SiHCl3/Rh(111), clean surface (molecularly adsorbed at 1.01 per nm²) was studied in rev-vdW-DF2 (remark: the same calculation in r2SCAN+rVV10 missed its lab check; at best metastable, as a reacted form is lower in r2SCAN+rVV10), where its E_slab+ads − E_slab − E_ads,free equals -0.54 eV.
Within optB88-vdW//rev-vdW-DF2, BH2F on Mo(111) (remark: the same calculation in rev-vdW-DF2 missed its lab check on binding energies) is found to have a Gibbs free energy change on adsorption (harmonic) at 200 °C and 10 Pa of -0.59 eV, a Gibbs free energy change on adsorption (harmonic) at 300 °C and 10 Pa of -0.34 eV and a Gibbs free energy change on adsorption (harmonic) at 400 °C and 10 Pa of -0.08 eV.
the gas-phase reaction TiCl3(OiPr) → TiCl3 + OiPr was studied in a collision-limit estimate on ωB97M-V//PBE0-D3(BJ) (remark: not checked against measurements; unsure, as CCSD(T) disagrees), where its common logarithm of an upper bound on the high-pressure-limit rate constant in s⁻¹ at 200 °C equals -23.1, its common logarithm of an upper bound on the high-pressure-limit rate constant in s⁻¹ at 300 °C equals -15.7 and its common logarithm of an upper bound on the high-pressure-limit rate constant in s⁻¹ at 400 °C equals -10.5.
Bis(ethylcyclopentadienyl)ruthenium adsorbed on a full inhibitor layer of CF3COOH (bound by CF3COOH + OH* → C2O2F3* + H2O; 3.4 per nm²) on a-SiO2 with a surface OH coverage of 4.1 per nm² (simulation cell cross-section 1.45 nm²) was studied in optB88-vdW//r2SCAN+rVV10 (remark: not checked against measurements; crowded by its periodic images; one patch of a glass that a learned potential made; the slab has a lower form), where its molecular adsorption energy, E(surface + molecule) − E(surface) − E(molecule) equals -0.98 eV.
V_O with 2 N substituted for 2 adjacent O near the amorphous SiO2/amorphous InGaZnO4 interface (model 2) (distance from interface 1 into the amorphous InGaZnO4: 3.2 Å) was studied in HSE06 (remark: one site in one model; shallow levels aren't counted; a nearby site is lower; a lower state of another sort isn't counted; the defect moves or rebonds away from this site; includes a wider rearrangement of the stack), where its q(EF = E_VBM), a-InGaZnO4 equals 4 e and its q at EF = E_CBM of amorphous InGaZnO4 equals 0.00 e.
Within r²SCAN, a Zn atom (bonded to 4 O; 3.81 Å from the defect) at an O vacancy (charge +2; the missing O was bonded to 2 In and 1 Zn; nearest metals Zn at 2.0 Å, In at 2.5 Å, In at 2.6 Å, Zn at 2.8 Å and Zn at 3.0 Å) in amorphous phase of InGaZnO4 (270 K/ps quench) (remark: not checked against measurements; a learned potential made the glass; includes a lasting rearrangement of the glass; without the cell's charged background, about 0.2 eV higher per unit of positive charge; with the core hole its sign may differ) is found to have a Zn 1s binding energy shift without final-state effects, relative to the Zn average in the defect-free film of 0.01 eV and an initial-state Zn 1s core-level shift (CLS) from the same atom's binding energy in the pristine structure of -0.03 eV.
CH3CHCH* → CH3CCH* + H* on Co(0001) was studied in RPBE//rev-vdW-DF2, where its barrier height from the adsorbed reactant to the transition state equals 0.29 eV.
The recoil ejection of Br from the surface of initially bare monoclinic HfO2(-111), then modified (O replaced by 2 Br: 0.8 per nm²) (single trajectory, Br bonded to 2 Hf atoms of the slab and 0.20 Å lower than the highest atom, given 5.881 eV of kinetic energy along the outward normal, 1.31 nm² supercell, T = 0 K) was studied in r2SCAN molecular dynamics (remark: the fragment may still share charge with the slab where its flight was stopped), where its kinetic energy of the bromine atom's motion normal to the surface at 129.37 fs into the trajectory equals 1.62 eV.
Within LAK on r2SCAN geometries, a Ga atom (bonded to 4 O; 3.48 Å from the defect) at interstitial H (charge +1; as a hydroxyl; nearest metals In at 2.4 Å, Ga at 2.5 Å, Ga at 2.6 Å, Ga at 2.8 Å and Ga at 3.0 Å) in a-In–Ga–Zn–O with cation ratio In:Ga:Zn = 1:4:1 (remark: such values missed their lab check; a learned potential made the glass) is found to have a ⁷¹Ga quadrupolar coupling constant C_Q of 12.1 MHz.
Within r2SCAN+rVV10, a gain peak (mostly the antisymmetric deformation of CH3 bonded to N; the 3rd highest in wavenumber of 3 such) in the infrared difference spectrum (after less before, reacting groups only, field normal to the surface, 20 cm-1 line width) of the step Hf(NEtMe)4 → Hf(NEtMe)3* + NEtMe* on pristine Si(100) in the p(2×2) asymmetric-dimer structure (supercell cross-section 1.2 nm²) (remark: the product may have lower forms) is found to have a harmonic vibrational frequency of 1426 1/cm.
An N atom (bonded to 2 C and Sn; one of 2 alike) of intact adsorbed Sn(NMe2)4 on Ru(0001) slab with an ordered (2×2) overlayer of O adatoms in threefold hcp positions (¼ monolayer) (θ = 0.99 nm⁻²) was studied in RPBE ΔSCF on r2SCAN+rVV10 geometries (remark: not checked against measurements; at best metastable, as a reacted form is lower; a bond of the surface opens), where its Fermi-referenced nitrogen 1s binding energy plus the adsorbate-free surface's work function, minus the 1s binding energy of nitrogen bonded to 2 C and Sn in gaseous Sn(NMe2)4 equals -1.18 eV.
Within rev-vdW-DF2, the reaction AlCpCl* → AlCl* + (Cp)* on Al/Sc-terminated Al3Sc(111) (remark: this method puts whole depositions too far uphill) is found to have a ΔE_rxn (species adsorbed separately) of -0.61 eV.
An yttrium substitutional on zirconium in ordered Hf0.5Zr0.5O2 [#7] (polar orthorhombic phase, Hf and Zr in alternate (001) planes, charge -1, atom: O with 1 Hf at 2.05 Å, 1 Zr at 2.08 Å and 1 Y at 2.15 Å, 2.2 Å from the defect) was studied in PBEsol ΔSCF on r2SCAN geometries (remark: such values missed their lab check), where its O 1s core-level shift relative to the same site in the perfect crystal equals -0.41 eV and its O 1s core-level shift with respect to the site-averaged pristine bulk value equals -0.63 eV.
Within optB86b-vdW, a 4-layer stack of WS2 in AbA CaC AbA BaB stacking (sites lettered from the bottom, anions in capitals) (remark: not checked against measurements) is found to have a mean on-site electrostatic potential of layer 2 with respect to that of layer 1 (layers labeled from the bottom) of 64.0 mV, a mean on-site electrostatic potential of layer 3 with respect to that of layer 2 (layers labeled from the bottom) of -57.5 mV and a mean on-site electrostatic potential of layer 4 with respect to that of layer 3 (layers labeled from the bottom) of -7.9 mV.
Within transition-state theory on rev-vdW-DF2//r2SCAN+rVV10 (no better than guessing on published processes), the initial uptake of HfCl4 after the inhibitor (dimethylamino)trimethylsilane (100 Pa; a layer with a one-molecule gap in each cell wherever it stays) on Si(100)-(2×1) with Cl-Si-Si-Cl dimers versus OH-terminated amorphous SiO2 (4.1 groups/nm²) (P_prec = 10 Pa) (remark: this method missed its lab check on sticking probabilities; first steps on ideal surfaces, not a film's selectivity; one patch of a glass that a learned potential made; the limits are for a further step that takes 1 s or no time; the slab has a lower form; this approach missed its lab check on selectivity; uptake on Cl-terminated Si is rough; uptake on SiO2 may be too high) is found to have a log10(uptake rate on Cl-terminated Si / uptake rate on SiO2) at 150 °C (lower bound) of -36.0, a log10(uptake rate on Cl-terminated Si / uptake rate on SiO2) at 250 °C (lower bound) of -31.3, an upper-bound log10 relative uptake rate on Cl-passivated Si with respect to SiO2 at 150 °C of -26.2 and an upper-bound log10 relative uptake rate on Cl-passivated Si with respect to SiO2 at 250 °C of -21.3.
Within ωB97X-D3(BJ), gaseous In(allyl)2 (name: bis(allyl)indium) is found to have a ZPE of 3.773 eV.